Computed values

diffusion of the pair of substitutional P and a vacancy on Al sites along the Σ3 (112)[1-10] symmetric tilt grain boundary in L12 Al3Sc
functional: RPBE
remark: not checked against measurements
E_segr vs the same defect in bulk Al3Sc (<0 = bound): -1.29 eV